DFT results

| Compound | System | Functional | Bader charge of the Al atom [e] | Outward displacement of the Al atom [Å] | Length of the Al atom's shortest bond to the surface [Å] | Number of the Al atom's remaining bonds to the surface |
|---|---|---|---|---|---|---|
| 6-coordinate surface site on α-AlF₃(011̄2) | top Al atom (originally bonded to 6 F) carrying 1 Br (the surface has 1 F fewer), 1.92 nm² cell | r2SCAN+rVV10 | 2.62 | -0.01 | 1.83 | 5 |